Ag4Cu4BiSb3 (P-43m, No. 215); HISS; volume per atom: 20.0 A^3/atom
HfRuN2 (Pmma, No. 51); r2SCAN+SOC; volume per atom: 10.7 A^3/atom
K2Li2ThO4 (C2/m, No. 12), -2.25% isotropic strain within the (001) plane; PET-MAD-S 1.6 (machine-learned potential); volume per atom: 15.4 A^3/atom
TiGeO4 (I-4m2, No. 119), -1% isotropic strain within the (001) plane; PBEsol; volume per atom: 11.0 A^3/atom
Sc2RhZn (Fm-3m, No. 225); PBEsol; volume per atom: 17.0 A^3/atom
CoNiB (Fmmm, No. 69); SevenNet-0 (machine-learned potential); volume per atom: 8.7 A^3/atom
Cu2HgGeTe3Se (Cm, No. 8); PET-MAD-S 1.6 (machine-learned potential); volume per atom: 27.3 A^3/atom
MgRhCuGa (Pmmm, No. 47); r2SCAN+SOC; volume per atom: 13.9 A^3/atom
LiAs3O8 (C2/m); vdW-DF3-opt1 (remark: doubtful: it relaxed to a cell whose proportions differ from the given one's by over 8%); volume per atom: 11.3 A^3/atom
CaPdSb2O6 (R3, No. 146); PBEsol; volume per atom: 14.2 A^3/atom
HgZnSe2 (Cm, No. 8), at a pressure of 2 GPa; Stillinger-Weber (force field); volume per atom: 24.5 A^3/atom
wurtzite BeS, at a pressure of 3 GPa; PET-OMat-S (machine-learned potential); volume per atom: 14.1 A^3/atom
Ag5InSb (P4/mmm, No. 123); r2SCAN+rVV10; volume per atom: 20.0 A^3/atom
CsCl-type FeSi, -1% isotropic strain within the (110) plane; HSE12s; volume per atom: 9.7 A^3/atom
Zr2WRh (P4/mmm, No. 123); BLYP; volume per atom: 19.1 A^3/atom
B19 MoPt; r2SCAN+SOC; volume per atom: 15.1 A^3/atom